When SnSi11 [C222] (biaxially strained by -1.5% in the (001) plane) is calculated with r²SCAN, the lattice parameter a is 2.676 Å, the lattice constant b is 6.754 Å, the cell parameter along the c axis is 21.17 Å, the ρ is 3.712 g/cm^3, the average nearest-neighbor distance is 2.478 Å and the distance from tin to the closest atom in its first coordination shell is 2.676 Å.
When calcium titanium oxide [Amm2] is calculated with PBEsol, the calculated Eg is 2.2 eV. Experiment gives CaTiO3 (orthorhombic, Pnma) a band gap of 3.6 eV.
We ran LDA on InGa2PBi2 [I-4m2] (+3% (001) biaxial strain, out-of-plane dimension fixed) and found that its calculated Eg is 0.0 eV.
When ZrTiN2 [P4/mmm] is calculated with r²SCAN, the D(E) averaged from about 0.2 eV below to about 0.2 eV above EF is 0.420 states/eV per atom and the E − E(P3m1) is 26.58 meV/atom.